When Mg4Bi2O (space group I4/mmm) is calculated with DFT (PBEsol) (remark: without LO-TO splitting), the highest phonon wavenumber at q = 0 (without LO–TO splitting) is 344 cm⁻¹.

We ran DFT (PBEsol) on Mg4La (space group I4/m) (remark: without LO-TO splitting) and found that its highest phonon wavenumber at q = 0 (without LO–TO splitting) is 297 cm⁻¹.

We ran r2SCAN meta-GGA on orthorhombic SrScAgS3 (space group Cmcm, No. 63) (remark: without LO-TO splitting) and found that its highest phonon wavenumber at q = 0 (without LO–TO splitting) is 316 cm⁻¹.

We ran DFT (PBEsol) on Sn2PbSi (space group P3m1) (on the lattice of Sn2GeSi) (remark: without LO-TO splitting) and found that its highest phonon wavenumber at q = 0 (without LO–TO splitting) is 470 cm⁻¹.